{"formula": "TaW₈", "sg": "I4/mmm", "xc": "DFT-PBEsol", "atomic volume [Å³/atom]": 15.9}
{"formula": "CuAsO₄", "sg": "C2/m", "xc": "vdW-DF-cx", "remark": "doubtful: it relaxed to a cell whose proportions differ from the given one's by over 8%", "formation enthalpy [eV per atom]": -0.82}
{"formula": "CoPt₂Ni₃GeSi₅", "sg": "Pmm2", "xc": "DFT-r2SCAN", "atomic volume [Å³/atom]": 12.7}
{"formula": "Hf₃C₂Sb", "sg": "P6₃/mmc", "case": "(0001) in-plane biaxial strain of +1.5%, no out-of-plane cell relaxation", "xc": "DFT-r2SCAN", "remark": "doubtful", "strain-induced change in total energy [meV atom⁻¹]": 8.774}